Computed values

Crystal, Case, Method, Remark, Result
a-Ga2O3, "Ga atom (neighbours O at 1.86, 1.88, 1.89 and 1.92 Å; nearest metal Ga at 2.99 Å; 3.99 Å from the defect) at an O vacancy holding one H (charge 0; as H on metal; the missing O was bonded to 3 Ga; nearest metals Ga at 1.2 Å, Ga at 1.8 Å, Ga at 2.5 Å, Ga at 3.1 Å and Ga at 3.2 Å)", r2SCAN, a learned potential made the glass; this form is never the stable one in HSE06, spin-up minus spin-down s-electron count in the atomic PAW sphere 0.002 electrons; p-orbital spin population in the atom's PAW sphere 0.002 electrons; d component of the site-projected spin magnetisation (PAW sphere) 0.001 electrons
non-crystalline In-Zn oxide of metal composition In:Zn = 1:2, "H atom (neighbours Zn at 1.69 Å (which has 4 O), In at 2.06 Å (5 O); nearest O at 2.23 and 2.48 Å) with the most spin in its sphere at interstitial H (charge 0; as H on metal; nearest metals Zn at 1.7 Å, In at 2.1 Å, In at 2.5 Å, Zn at 2.9 Å and Zn at 3.0 Å)", HSE06 on r²SCAN geometries, a learned potential made the glass; the structure isn't a minimum in HSE06; this form is never the stable one in HSE06, spin-up minus spin-down s-electron count in the atomic PAW sphere 0.198 electrons
amorphous In-Ga-Zn-O (In:Ga:Zn = 3:1:1), "In atom (neighbours O at 2.11, 2.12, 2.15, 2.18 and 2.24 Å; nearest metal Ga at 3.00 Å; 2.11 Å from the defect) at an O vacancy (charge +1; the missing O was bonded to 3 In; nearest metals In at 2.0 Å, In at 2.1 Å, In at 2.3 Å, In at 3.3 Å and Ga at 3.6 Å)", HSE06 on r²SCAN geometries, a learned potential made the glass; it may ionize in a larger cell; this form is never the stable one in HSE06, spin-up minus spin-down s-electron count in the atomic PAW sphere 0.044 electrons; p-orbital spin population in the atom's PAW sphere 0.029 electrons; d component of the site-projected spin magnetisation (PAW sphere) 0.009 electrons
amorphous InGaZnO4 of low density (5.24 g/cm³), "O atom (neighbours Ga at 1.82 Å (which has 3 O), In at 2.09 Å (5 O), In at 2.14 Å (5 O); 3.21 Å from the defect) at an O vacancy holding one H (charge 0; as H on metal; the missing O was bonded to 1 Ga and 2 Zn; nearest metals Ga at 1.7 Å, Zn at 1.8 Å, Zn at 1.8 Å, In at 3.1 Å and Zn at 3.5 Å)", LAK on r²SCAN geometries, a learned potential made the glass; it may ionize in a larger cell; this form is never the stable one in HSE06, spin-up minus spin-down s-electron count in the atomic PAW sphere 0.004 electrons; p-orbital spin population in the atom's PAW sphere 0.038 electrons
amorphous In-Ga-Zn-O (In:Ga:Zn = 1:1:2), "In atom (neighbours O at 2.06, 2.07, 2.10, 2.15 and 2.16 Å; nearest metal Zn at 3.00 Å; 4.77 Å from the defect) at an O vacancy (charge +1; the missing O was bonded to 1 In and 2 Ga; nearest metals Ga at 1.8 Å, In at 2.3 Å, Ga at 3.0 Å, Zn at 3.1 Å and Ga at 3.4 Å)", HSE06 on r²SCAN geometries, a learned potential made the glass; it may ionize in a larger cell; this form is never the stable one in HSE06, spin-up minus spin-down s-electron count in the atomic PAW sphere 0.013 electrons; p-orbital spin population in the atom's PAW sphere 0.006 electrons; d component of the site-projected spin magnetisation (PAW sphere) 0.002 electrons
non-crystalline Ga-Zn oxide of metal composition Ga:Zn = 1:5, "O atom (neighbours Ga at 1.84 Å (which has 3 O), Zn at 1.92 Å (3 O), Zn at 1.94 Å (4 O); 2.8 Å from the defect) at an O vacancy (charge +1; the missing O was bonded to 1 Ga and 3 Zn; nearest metals Ga at 1.8 Å, Zn at 2.3 Å, Zn at 2.3 Å, Zn at 2.4 Å and Zn at 3.5 Å)", LAK on r²SCAN geometries, a learned potential made the glass; this form is never the stable one in HSE06, spin-up minus spin-down s-electron count in the atomic PAW sphere 0.006 electrons; p-orbital spin population in the atom's PAW sphere 0.100 electrons
amorphous In-Ga-Zn-O (In:Ga:Zn = 1:3:2), "O atom (neighbours Ga at 1.81 Å (which has 4 O), Ga at 1.84 Å (4 O), Zn at 1.97 Å (4 O); 2.55 Å from the defect) at interstitial H (charge 0; as H on metal; nearest metals Zn at 1.7 Å, Ga at 2.8 Å, Ga at 2.8 Å, Zn at 3.0 Å and Zn at 3.1 Å)", r2SCAN, a learned potential made the glass; the structure isn't a minimum in HSE06; this form is never the stable one in HSE06, spin-up minus spin-down s-electron count in the atomic PAW sphere 0.006 electrons; p-orbital spin population in the atom's PAW sphere 0.046 electrons
non-crystalline Ga-Zn oxide of metal composition Ga:Zn = 1:2, "Zn atom (neighbours O at 1.82, 1.93 and 2.05 Å; nearest metal Zn at 2.51 Å; 2.3 Å from the defect) at an O vacancy (charge +1; the missing O was bonded to 1 Ga and 3 Zn; nearest metals Zn at 2.0 Å, Zn at 2.1 Å, Zn at 2.3 Å, Zn at 3.0 Å and Ga at 3.0 Å)", r2SCAN, a learned potential made the glass; this form is never the stable one in HSE06, spin-up minus spin-down s-electron count in the atomic PAW sphere 0.020 electrons; p-orbital spin population in the atom's PAW sphere 0.037 electrons; d component of the site-projected spin magnetisation (PAW sphere) 0.017 electrons
non-crystalline In-Zn oxide of metal composition In:Zn = 2:1, "O atom (neighbours In at 2.10 Å (which has 4 O), In at 2.20 Å (6 O), In at 2.21 Å (5 O), In at 2.29 Å (6 O); 3.2 Å from the defect) at an O vacancy (charge +1; the missing O was bonded to 3 In; nearest metals In at 1.9 Å, In at 2.1 Å, In at 2.2 Å, Zn at 3.5 Å and Zn at 3.6 Å)", HSE06 on r²SCAN geometries, a learned potential made the glass; the structure isn't a minimum in HSE06; it may ionize in a larger cell; this form is never the stable one in HSE06, spin-up minus spin-down s-electron count in the atomic PAW sphere 0.006 electrons; p-orbital spin population in the atom's PAW sphere 0.048 electrons
amorphous In-Ga-Zn-O (In:Ga:Zn = 2:3:1), "In atom (neighbours O at 2.12, 2.13, 2.15, 2.21 and 2.24 Å; nearest metal Ga at 3.05 Å; 2.33 Å from the defect) at an O vacancy (charge +1; the missing O was bonded to 2 In and 2 Ga; nearest metals Ga at 1.9 Å, In at 2.3 Å, Ga at 2.5 Å, In at 2.8 Å and In at 3.6 Å)", HSE06 on r²SCAN geometries, a learned potential made the glass; it may ionize in a larger cell; this form is never the stable one in HSE06, spin-up minus spin-down s-electron count in the atomic PAW sphere 0.012 electrons; p-orbital spin population in the atom's PAW sphere 0.009 electrons; d component of the site-projected spin magnetisation (PAW sphere) 0.005 electrons
non-crystalline In-Ga oxide of metal composition In:Ga = 1:5, "Ga atom (neighbours O at 1.85, 1.88, 1.89 and 2.05 Å; nearest metal Ga at 2.71 Å; 1.48 Å from the defect) at an O vacancy (charge +1; the missing O was bonded to 3 Ga; nearest metals Ga at 1.5 Å, Ga at 1.9 Å, Ga at 2.1 Å, Ga at 3.2 Å and Ga at 3.5 Å)", LAK on r²SCAN geometries, a learned potential made the glass; this form is never the stable one in HSE06, spin-up minus spin-down s-electron count in the atomic PAW sphere 0.017 electrons; p-orbital spin population in the atom's PAW sphere 0.021 electrons; d component of the site-projected spin magnetisation (PAW sphere) 0.014 electrons
amorphous In-Ga-Zn-O (In:Ga:Zn = 5:1:3), "In atom (neighbours O at 2.07, 2.13, 2.20, 2.24 and 2.29 Å; H at 1.96 Å; nearest metal Zn at 3.02 Å; 1.96 Å from the defect) at interstitial H (charge 0; as H on metal; nearest metals Zn at 1.8 Å, In at 2.0 Å, In at 2.7 Å, Zn at 2.9 Å and Zn at 3.6 Å)", HSE06 on r²SCAN geometries, a learned potential made the glass; the structure isn't a minimum in HSE06; this form is never the stable one in HSE06, spin-up minus spin-down s-electron count in the atomic PAW sphere -0.004 electrons; p-orbital spin population in the atom's PAW sphere 0.008 electrons; d component of the site-projected spin magnetisation (PAW sphere) 0.020 electrons